DFT results

compound	space group	system	functional	remark	maximum site-projected spin moment [Bohr magnetons]
cubic BiFeSrBaO6	F-43m	uniaxial strain ε = +1% along [110]	DFT-r2SCAN	not the ground state	2.612
monoclinic Mn2OS	P21/m	biaxial ε∥ = -2.4%, (100) plane	DFT-PBE	-	4.043
rhombohedral V3Na2SeO8	R-3m	-	PBE+U	-	1.790
rhombohedral TiFe2SrO6	R3	-	PBE+U	-	4.090